{"compound": "first intermediate in the aqueous cleavage of the Si-O bond of Si(OH)3-OB(OH)2 (a cluster model of borosilicate glass) by HF2⁻", "system": "3 further explicit waters, etchant at 1 mol/L, associative path; at this point: adduct", "method": "B3LYP-D4/C-PCM", "Si-O distance (bond to the leaving group) [Å]": 1.736, "Si-F distance (new bond) [Å]": 1.761, "angle between the new bond and the bond to the leaving group [degrees]": 179}
{"compound": "Lu5Ir3", "space_group": "P63/mcm", "system": "r2SCAN structure", "method": "HSE06", "product ρλ of resistivity and mean free path (constant mean free path, along a) [×10⁻¹⁶ Ω m²]": 27.4, "product ρλ of resistivity and mean free path (constant mean free path, along c) [×10⁻¹⁶ Ω m²]": 29.4, "product ρλ of resistivity and mean free path (constant mean free path, from the conductivity's mean over directions) [×10⁻¹⁶ Ω m²]": 28.1}
{"compound": "α-cristobalite SiO2(101) slab bearing 4.9 single silanols (≡Si-OH) per square nanometer of surface", "system": "band of the C-C stretch of CH bonded to two C (mixed with the bend of CH bonded to two C; skeletal bend at Si bonded to C and three O; the 3rd highest in wavenumber of 4 such; one mode per cell) at the reacting site after the step O-H* + SiPh(OMe)3 → O-SiPh(OMe)2* + MeOH, 1.6 nm² cell", "method": "rev-vdW-DF2", "remark": "such values missed their lab check in r2SCAN+rVV10; the product may have lower forms", "harmonic wavenumber [cm-1]": 1294}
{"compound": "SH elimination from gaseous Zn(SH)2⁺ yielding Zn(SH)⁺", "method": "ωB97M-V//ωB97X-D3(BJ)", "remark": "not checked against measurements", "dissociation energy at 0 K [eV]": 2.05}
{"compound": "2×1-reconstructed Si(100) slab with both atoms of every dimer singly Cl-terminated", "system": "C atom (bonded to 2 H, N and C) of intact adsorbed BuNH2, coverage 0.85 per nm²", "method": "PBEsol ΔSCF on r²SCAN+rVV10 geometries", "remark": "not checked against measurements", "core-level C 1s binding-energy shift (relative to C bonded to 2 H, N and C in gaseous BuNH2) [eV]": 0.21}
{"compound": "the aqueous cleavage of the Si-O bond of Si(OH)3-OTi(OH)3 (a cluster model of a silicate of Ti) by HF2⁻", "system": "3 further explicit waters, etchant at 1 mol/L, associative path", "method": "B3LYP-D4/C-PCM", "remark": "this method missed its lab check; the metal has fewer neighbors than in many solids, so may react far more easily than its film; the metal may hold too few waters; forms with a further bridge, which can be much lower, were left out", "Gibbs energy rise at 25 °C (between the two points that set ωB97M-V's barrier) [kJ/mol]": 57.1}
{"compound": "AlNi3", "space_group": "Pm-3m", "system": "oxygen trapped by the nickel vacancy, O next to 4 Ni, including the vacancy's formation, O taken from H2O with release of H2, removed Ni referred to the pure element", "method": "r²SCAN+rVV10 on rescaled r²SCAN geometries", "remark": "not checked against measurements; run without spin, though r2SCAN would give the crystal moments", "solution energy (without zero-point energy) [eV]": 2.47, "solution energy (with zero-point energy from r2SCAN) [eV]": 2.23}
{"compound": "gas-phase reaction Ru(tmm)(CO)2 + Si(OH)(CH3)(OSiH3)2 → RuH(OSi(CH3)(OSiH3)2)(tmm)(CO)2", "system": "second reactant: a molecular model of a silanol beside a methyl; surface modeled: a low-k organosilicate; tmm: trimethylenemethane", "method": "PW6B95-D3(BJ)//ωB97X-D3(BJ)", "remark": "not checked against measurements; the saddle lies below the product", "activation enthalpy at 298 K (from separated reactants, singlet path) [kJ/mol]": 72.4}
{"compound": "the gas-phase reaction Al(acac)3 → Al(acac)2 + acac", "system": "acac: acetylacetonato", "method": "PBE0-D3(BJ)", "remark": "not checked against measurements", "bond dissociation enthalpy at 298 K [kJ/mol]": 406.0, "reaction entropy at 298 K and 1 bar [J/(mol K)]": 212}
{"compound": "Ge", "system": "B–As complex (B_Ge–As_Ge), at the measured lattice, charge 0", "method": "r²SCAN", "Bader charge of Ge (mean over 3 atoms 2.7 Å from the defect's centre) [e]": 0.12, "Bader charge of Ge (mean over 3 atoms 3.1 Å from the defect's centre) [e]": 0.10, "Bader charge of Ge (mean over 5 atoms 4.1 Å from the defect's centre) [e]": -0.01, "Bader charge of Ge (mean over 3 atoms 4.8 Å from the defect's centre) [e]": -0.01, "Bader charge of Ge (mean over 3 atoms 5.1 Å from the defect's centre) [e]": 0.00, "Bader charge of Ge (mean over 2 atoms 5.6 Å from the defect's centre) [e]": -0.01}
{"compound": "reaction Ru(chd)(CO)3(g) + 2 [Al(CH3)2Cl]2(g) → RuAl2(s) + 2 Al(CH3)Cl2(g) + chd(g) + 3 CO(g) + 6 CH3(g)", "system": "chd: 1,3-cyclohexadiene", "method": "RPBE//rev-vdW-DF2", "remark": "this method missed its lab check, putting depositions too far uphill", "electronic reaction energy [eV]": 12.62, "reaction free energy with each gas at 1 bar (200 °C) [eV]": 5.50, "reaction free energy with each gas at 1 bar (300 °C) [eV]": 4.19, "reaction free energy with each gas at 1 bar (400 °C) [eV]": 2.90}
{"compound": "thermal-mode ALD of RuAl, step 1 RuCl4, step 2 Al(CH3)2Cl, step 3 H2, on the Al-terminated RuAl(100) growth surface", "system": "doses: 10 Pa for 2 s then 100 Pa for 10 s then 100 Pa for 10 s, with 5 s purges", "method": "a mean-field microkinetic model on RPBE//rev-vdW-DF2 (worse than guessing on published processes)", "remark": "this model missed its lab check; growth from the precursor alone may be false; saturation is unsure, as dense layers rebuild the surface; self-limited growth, off the film's composition", "net Al growth per cycle (100 °C) [atoms/nm²]": 0.00, "net Ru growth per cycle (100 °C) [atoms/nm²]": 3.4, "net Al growth per cycle (200 °C) [atoms/nm²]": 0.036, "net Ru growth per cycle (200 °C) [atoms/nm²]": 2.2}
{"compound": "MoN(CO)2* → Mo(CO)2* + N* on Mo(110)", "method": "rev-vdW-DF2", "Mo-N distance in the transition state (breaking bond) [Å]": 2.92, "magnitude of the transition state's imaginary frequency (rigid slab) [cm-1]": 99, "net Bader charge on the adsorbate in the transition state [e]": -2.99, "zero-point correction to the forward barrier [eV]": -0.02}
{"compound": "the gas-phase dissociation Ir(PF3)2⁺ → Ir(PF3)⁺ + PF3", "method": "ωB97M-V//ωB97X-D3(BJ)", "remark": "not checked against measurements; far from the other functionals; includes a large, rough spin-orbit shift", "dissociation energy at 0 K [eV]": 2.03}
{"compound": "AlH3(N(CH3)3) adsorbed on Al-terminated θ-CuAl2(001)", "method": "detailed balance with unit sticking on optB88-vdW//rev-vdW-DF2", "remark": "the same calculation in rev-vdW-DF2 missed its lab check on binding energies", "log10 of the desorption rate constant in s⁻¹ (200 °C)": 0.2, "log10 of the desorption rate constant in s⁻¹ (300 °C)": 3.2, "log10 of the desorption rate constant in s⁻¹ (400 °C)": 5.3}
{"compound": "atomic F adlayer on the Mo/Si-terminated (110) surface of tetragonal MoSi2", "system": "1.25 nm² cell", "method": "RPBE//rev-vdW-DF2", "remark": "not checked against measurements", "mean formation energy per adsorbate (0.8 per nm², against F2(g)) [eV]": -3.50, "mean formation energy per adsorbate (2.4 per nm², against F2(g)) [eV]": -3.46, "mean formation energy per adsorbate (5.6 per nm², against F2(g)) [eV]": -3.31, "mean formation energy per adsorbate (8.0 per nm², against F2(g)) [eV]": -3.25, "mean formation energy per adsorbate (15.2 per nm², against F2(g)) [eV]": -2.86}